{"formula": "Nb2HfO6", "sg": "C2/c", "xc": "r²SCAN", "Hf-site bond length averaged over the 4 nearest neighbours [Å]": 2.044}
{"formula": "HfSnO4", "sg": "Cc", "xc": "r²SCAN", "Hf-site bond length averaged over the 4 nearest neighbours [Å]": 1.925}
{"formula": "HfSeTe", "sg": "C2", "xc": "r2SCAN+D3(BJ)", "Hf-site bond length averaged over the 4 nearest neighbours [Å]": 2.727}
{"formula": "HfAl2ZnN4", "sg": "Pm", "xc": "r²SCAN", "Hf-site bond length averaged over the 4 nearest neighbours [Å]": 2.031}